DFT results

Task: estimate the HSE06 result for YScIn2N4 (space group P4mm).
Answer: E_f -0.81 eV atom⁻¹

Task: estimate the SCAN+rVV10 result for HfTeH₂ (space group R3̄m).
Answer: E_f -0.59 eV atom⁻¹

Task: estimate the LDA result for SnPtO (space group P3m1).
Answer: E_f -0.54 eV atom⁻¹

Task: estimate the PET-OMat-S (machine-learned potential) result for Ag₂SrBaS₂Se (space group Cm).
Answer: E_f -1.20 eV atom⁻¹

Q: What does vdW-DF3-opt1 give for AsSCl (space group P21/m)?
A: The E_f is -0.52 eV atom⁻¹.

Task: estimate the LDA result for ScCu2Sn3 (space group P6/mmm) (remark: doubtful: it includes the strain energy of another functional's geometry).
Answer: E_f 0.13 eV atom⁻¹

Q: What does PBEsol give for TiIrGeSi (space group P4mm)?
A: The E_f is -0.46 eV atom⁻¹.

Task: estimate the PBEsol result for Ti₄Ta₂C₃ (space group P3m1).
Answer: E_f -0.65 eV atom⁻¹

Task: estimate the SCAN result for Co3SiAl2 (space group P4/mmm) (remark: doubtful: it includes the strain energy of another functional's geometry).
Answer: E_f -0.65 eV atom⁻¹

Task: estimate the PBEsol result for AlGa₄InSb₆ (space group P3m1).
Answer: E_f -0.10 eV atom⁻¹

Q: What does optB88-vdW give for Nb2CSb MAX phase (space group P63/mmc)?
A: The E_f is -0.40 eV atom⁻¹.

Q: What does r2SCAN+SOC give for diniobium nitride (space group Pnnm)?
A: The E_f is -1.02 eV atom⁻¹.
When Nb2N (phase not stated) is measured, the formation enthalpy is -253.1 kJ/mol, or -0.87451 eV/atom (298.15 K).

Q: What does LAK give for TiZrC (space group P6̄2m) (remark: doubtful: it includes the strain energy of another functional's geometry)?
A: The E_f is -0.31 eV atom⁻¹.

Q: What does LDA give for barium aluminum tantalate (space group Fm3̄m)?
A: The E_f is -3.42 eV atom⁻¹.

Q: What does HSE06 give for Ag₂SrSeTe (space group P3m1)?
A: The E_f is -0.96 eV atom⁻¹.

Task: estimate the PET-OMat-S (machine-learned potential) result for RuTiSi (space group I4mm).
Answer: E_f -0.62 eV atom⁻¹

Task: estimate the SevenNet-0 (machine-learned potential) result for V₂NbCN₂ (space group Amm2).
Answer: E_f -0.73 eV atom⁻¹

Task: estimate the r²SCAN result for BaMgPd2Al2 (space group P-3m1).
Answer: E_f -0.66 eV atom⁻¹

Task: estimate the LDA result for AuNiPt₄ (space group P4/mmm) (remark: doubtful: it includes the strain energy of another functional's geometry).
Answer: E_f 0.01 eV atom⁻¹

Q: What does PET-OMAD-S (machine-learned potential) give for Ga₂Cu₂Se₃S (space group C2)?
A: The E_f is -0.49 eV atom⁻¹.

Task: estimate the OFR2 result for SrMgCu2Zn2 (space group P-3m1).
Answer: E_f -0.16 eV atom⁻¹

Task: estimate the PBEsol result for Ga₂AlLaO₆ (space group R3̄).
Answer: E_f -2.59 eV atom⁻¹

Task: estimate the HSE06 result for AgYSe₂ (space group C2/m).
Answer: E_f -1.44 eV atom⁻¹

Q: What does PBEsol give for SnAl₂In (space group Fm3̄m)?
A: The E_f is 0.16 eV atom⁻¹.

Q: What does AM05 give for Cd₂Au₄YLa₅ (space group I4mm) (remark: doubtful: it includes the strain energy of another functional's geometry)?
A: The E_f is -0.56 eV atom⁻¹.

Q: What does WC give for Na₂LiBN₂ (space group I4/mmm)?
A: The E_f is -0.42 eV atom⁻¹.

Task: estimate the SCAN+rVV10 result for Sn3C3Pb2 (space group R3m) (remark: doubtful: it includes the strain energy of another functional's geometry).
Answer: E_f 0.80 eV atom⁻¹

Task: estimate the PBEsol result for Mn₂Ba₃S₆ (space group I4/mmm).
Answer: E_f -1.47 eV atom⁻¹

Task: estimate the LDA result for Ga3AlN3Sb (space group P3m1).
Answer: E_f -0.51 eV atom⁻¹

Q: What does r²SCAN give for BaRbSb (space group F4̄3m)?
A: The E_f is -0.92 eV atom⁻¹.

Q: What does LDA give for La₂C (space group P4/mmm)?
A: The E_f is 0.18 eV atom⁻¹.

Q: What does PET-OMAD-S (machine-learned potential) give for Pb₃S₂Br₂ (space group C2/m)?
A: The E_f is -0.74 eV atom⁻¹.